{"compound": "ordered Ga0.75Al0.25P0.75Sb0.25 (11-20)", "space_group": "R3m", "system": "6.0 Å thin film", "method": "mBEEF", "ionization potential [eV]": 5.50}
{"compound": "NbCo4Ag", "space_group": "F-43m", "system": "Co_Ag^×, 24-atom supercell", "method": "GGA-PBEsol", "mean density of states in a window of roughly ±0.4 eV centred on E_F [states/eV per atom]": 1.311, "spin polarization near the Fermi level [%]": -50.22, "net μ_spin per cell [μB]": 14.47, "largest on-site spin moment [μB]": 1.424}
{"compound": "PtPd14Bi", "space_group": "Amm2", "system": "Va_Pd^× (site 6 of 7), 32-atom supercell", "method": "rev-vdW-DF2", "mean density of states in a window of roughly ±0.4 eV centred on E_F [states/eV per atom]": 1.508}
{"compound": "Sc5Si3", "space_group": "P6_3/mcm", "system": "Bi_Sc (15-fold site), substitution level 1/20", "method": "r²SCAN", "mean density of states in a window of roughly ±0.4 eV centred on E_F [states/eV per atom]": 0.607}